Calculated properties

| Formula | Symmetry | System | Method | Remark | Co-Si bond length (most elongated bond of this type) under a shear strain of 31.5% [Å] | Co-Si bond length (most elongated bond of this type) under a shear strain of 35% [Å] | Co-Si bond length (most elongated bond of this type) under a shear strain of 38.5% [Å] | Co-Si bond length (most elongated bond of this type) under a shear strain of 40.2% [Å] | Co-Si bond length (most elongated bond of this type) under a shear strain of 42% [Å] |
|---|---|---|---|---|---|---|---|---|---|
| cobalt disilicide | Fm-3m | fluorite-type structure, under a constant hydrostatic tension of 2 GPa, in shear on (001) along [110], other stresses relaxed, stress and strain counted from the hydrostatic state | r2SCAN | the structure may change to another form before the highest stress; past the first instability in r2SCAN | 2.557 | 2.607 | 2.678 | 2.727 | 3.104 |